DFT results

r²SCAN on HSE06 geometries run on baddeleyite-type HfO2, Zr_Hf-Si_Hf associate, charge +1, spin 1/2, about C1 symmetry, nucleus: Hf with 7 O at 2.05 to 2.23 Å, 2.18 Å from the atom with the most spin finished: N↑ − N↓ in the atom's Voronoi cell = -0.005 electrons